{"formula": "orthorhombic Sr2PdPtGe6 (strontium palladium platinum germanide)", "sg": "Amm2, No. 38", "xc": "DFT-PBEsol", "E_form [eV/atom]": -0.64}